compound  space group  method  theoretical change of the functional's gap to the α-NaFeO2-type form [eV]  change of volume to the α-NaFeO2-type form [%]
Zn2PBr  No. 122  the relaxation of a second structure type (r²SCAN)  -2.33  -17.8
In2GeSe  No. 122  the relaxation of a second structure type (r²SCAN)  -0.17  -19.4
CuZnTe2  I-42d  the relaxation of a second structure type (r²SCAN+rVV10)  0.00  -17.9
chalcopyrite InCuTe2  -  the relaxation of a second structure type (r²SCAN+rVV10)  -0.46  -18.0